DFT results

aluminum nitride (AlN), nitrogen vacancy, μ_tot(q = +1) = 0 μB, μ_tot(q = 0) = 1 μB by DD-r²SCAN (remark: such values missed their lab check) => classical (Franck-Condon) emission energy for radiative electron capture at charge +1 0.92 eV, vertical photoionization energy for electron emission from charge state 0 2.91 eV, vertical luminescence energy for valence-band hole capture, initial defect charge 0 3.74 eV, vertical optical ionization energy, hole to the valence band, initial charge state +1 5.73 eV
beta-Si3N4 (No. 176), rhenium-for-silicon substitution, total magnetic moment 0 μB for q = -1 and 1 μB for q = -2, metastable configuration at q = -2 by DD-r²SCAN (remark: one charge is never the lowest (negative U); such values missed their lab check) => classical (Franck-Condon) emission energy for radiative electron capture at charge -1 0.56 eV, vertical photoionization energy for electron emission from charge state -2 2.42 eV, vertical luminescence energy for valence-band hole capture, initial defect charge -2 4.54 eV, vertical optical ionization energy, hole to the valence band, initial charge state -1 6.39 eV
α-quartz SiO2 (No. 154), arsenic-for-oxygen substitution, μ_tot(q = +1) = 0 μB, μ_tot(q = 0) = 1 μB by DFT-r2SCAN (remark: the spin is unsure; a lower state was found; such energies were too low in their lab check) => classical (Franck-Condon) emission energy for radiative electron capture at charge +1 3.85 eV, vertical photoionization energy for electron emission from charge state 0 5.83 eV, vertical luminescence energy for valence-band hole capture, initial defect charge 0 0.78 eV, vertical optical ionization energy, hole to the valence band, initial charge state +1 2.76 eV
m-HfO2, hydrogen at an interstitial site paired with a fluorine-for-oxygen substitution, at the O site with 3 Hf neighbors (average distance 2.08 Å), spin moment 1 μB in the +1 charge state and 0 μB in the 0 charge state, with the +1 charge state in a metastable structure by DFT-HSE06 (remark: one charge is never the lowest (negative U); such energies were too low in their lab check) => classical (Franck-Condon) emission energy for radiative electron capture at charge +1 1.24 eV, vertical photoionization energy for electron emission from charge state 0 5.21 eV
monoclinic ZrO2 (No. 14), rhodium-for-zirconium substitution, total magnetic moment 1 μB for q = -4 and 0 μB for q = -5, metastable configuration at q = -5 by DFT-HSE06 (remark: one charge is never the lowest (negative U); it has rearranged away from the named sites; a lower electronic state was found; the host also self-traps holes; such energies were too low in their lab check) => vertical luminescence energy for valence-band hole capture, initial defect charge -5 3.66 eV
Si, germanium–vacancy pair, μ_tot(q = +1) = 1 μB, μ_tot(q = 0) = 0 μB by DFT-HSE06 (remark: the spin is unsure; a lower electronic state was found; such energies were too low in their lab check) => classical (Franck-Condon) emission energy for radiative electron capture at charge +1 0.47 eV, vertical optical ionization energy, hole to the valence band, initial charge state +1 0.67 eV
gallium nitride (GaN), silicon-for-nitrogen substitution, μ_tot(q = +5) = 0 μB, μ_tot(q = +4) = 1 μB by HISS (remark: it has rearranged away from the named sites; one charge is never the lowest (negative U); the same atoms are lower as another defect; an unsure charge correction; such values missed their lab check) => classical (Franck-Condon) emission energy for radiative electron capture at charge +5 1.74 eV, vertical photoionization energy for electron emission from charge state +4 3.76 eV, vertical luminescence energy for valence-band hole capture, initial defect charge +4 0.30 eV, vertical optical ionization energy, hole to the valence band, initial charge state +5 2.32 eV
4H-SiC, titanium-for-silicon substitution, at a cubic (k) Si lattice site, total spin moment 0 μB in the 0 charge state and 1 μB in the -1 charge state by HISS (remark: such values missed their lab check) => classical (Franck-Condon) emission energy for radiative electron capture at charge 0 0.17 eV, vertical photoionization energy for electron emission from charge state -1 1.07 eV, vertical luminescence energy for valence-band hole capture, initial defect charge -1 2.61 eV, vertical optical ionization energy, hole to the valence band, initial charge state 0 3.51 eV
Ge, gallium–vacancy pair, μ_tot(q = -2) = 1 μB, μ_tot(q = -3) = 0 μB by DD-r²SCAN (remark: depends on the cell's size; such values missed their lab check) => classical (Franck-Condon) emission energy for radiative electron capture at charge -2 0.07 eV, vertical photoionization energy for electron emission from charge state -3 0.18 eV, vertical luminescence energy for valence-band hole capture, initial defect charge -3 0.52 eV, vertical optical ionization energy, hole to the valence band, initial charge state -2 0.63 eV
A-type La2O3, manganese-for-lanthanum substitution, μ_tot(q = 0) = 4 μB, μ_tot(q = -1) = 5 μB by HISS (remark: a lower electronic state was found; the host also self-traps holes; such values missed their lab check) => vertical luminescence energy for valence-band hole capture, initial defect charge -1 0.53 eV, vertical optical ionization energy, hole to the valence band, initial charge state 0 5.30 eV
zinc-blende Si0.5Ge0.5, yttrium-for-silicon substitution, ordered alloy, total magnetic moment 0 μB for q = +1 and 1 μB for q = 0 by DD-r²SCAN (remark: a lower electronic state was found; such values missed their lab check) => classical (Franck-Condon) emission energy for radiative electron capture at charge +1 0.83 eV, vertical optical ionization energy, hole to the valence band, initial charge state +1 0.26 eV
monoclinic indium gallium zinc oxide (InGaZnO4) (No. 10), nitrogen at an interstitial site, ordered cations, spin moment of 1 μB in the +2 charge state and 2 μB in the +1 charge state, with the +2 state in a metastable geometry by DFT-HSE06 (remark: one charge is never the lowest (negative U); such energies were too low in their lab check) => classical (Franck-Condon) emission energy for radiative electron capture at charge +2 0.30 eV, vertical optical ionization energy, hole to the valence band, initial charge state +2 2.72 eV